Calculated properties

Compound & Case & Functional & Remark & ΔG‡(25 °C, largest rise from reactants or any earlier minimum) [kJ/mol] \\
\hline
Ti–O bond cleavage in Ti(OH)$_{2}$F-OTi(OH)$_{3}$ (a cluster model of TiO$_{2}$) by F⁻ in aqueous solution & alternative path (not the lowest found) with the incoming ligand adding to the metal first, 3 extra explicit waters, 1 M etchant & LC-ωPBE-D3(BJ)/SMD//B3LYP-D4 & this method missed its lab check; the metal has fewer neighbors than in many solids, so may react far more easily than its film; the metal may hold too few waters; ωB97M-V's barriers on metals are below measured ones; forms with a further bridge, which can be much lower, were left out & 55.2 \\